Simulation summary

Compound; Space group; Case; Method; Remark; Result
In4GaPAs4; Cm; (010) surface, 4.2 Å film; HLE16; -; conduction band minimum below the vacuum level 4.26 eV
triclinic ordered Sn0.2Ge0.4Si0.4; P1, No. 1; -; DFT-PBEsol; doubtful: it relaxed to a cell whose proportions differ from the given one's by over 8%; computed E_gap 0.20 eV
orthorhombic Zr2CoGe; Pmc21, No. 26; -; PET-OMat-S (machine-learned potential); -; bulk modulus 132 GPa
monoclinic SrGa4O7; C2/c, No. 15; Sn at the Ga position (site 1 of 2), 1 in 8; DFT-r2SCAN; -; substitution energy 2.64 eV
trigonal Bi2STeCl2; P3m1, No. 156; Br at the Cl position (site 1 of 2), 1 in 8; DFT-r2SCAN; doubtful: it includes the strain energy of another functional's geometry; substitution energy 0.22 eV
orthorhombic CoAg2Cu2; Fmmm, No. 69; -; DFT-PBEsol; -; "density of states within about 0.4 eV of the Fermi energy 0.704 states/eV per atom; spin polarization near EF -58.30 %; maximum local spin moment 1.541 Bohr magnetons"
BaMnRhP2; I-4m2; neutral P-on-Mn antisite, 25-atom cell, from the pure elements; DFT-HSE06; doubtful: it includes the strain energy of another functional's geometry; E_f 0.38 eV
rhombohedral CdBr2; R-3m, No. 166; free-standing 2D crystal, 4 layers; rVV10; doubtful; hole conductivity effective mass (directional harmonic mean) 3.415 m_e
triclinic Zn4AuP7; P1, No. 1; middle pair; BEEF-vdW; doubtful: it includes the strain energy of another functional's geometry; binding energy Eb of the defect pair (negative for attraction) -0.316 eV
(110)-oriented tetragonal HfZrBi surface; I4mm, No. 107; 5.3 Å film; r²SCAN+SOC; -; electron work function 3.88 eV
(11-20)-oriented trigonal ordered Sc0.5Al0.5N surface; P3m1, No. 156; 8.3 Å film; DFT-r2SCAN; -; "⟨dNN⟩ 1.924 angstrom; slab thickness between the outermost nuclei 7.056 angstrom; shortest interatomic contact 1.794 angstrom"
(10-10)-oriented hexagonal Mg6MnGa2 surface; P-62m, No. 189; 20.8 Å film; DFT (LDA); not the ground state; "density of states within about 0.2 eV of the Fermi energy 0.679 states/eV per atom; spin polarization near EF -44.76 %; maximum local spin moment 3.408 Bohr magnetons"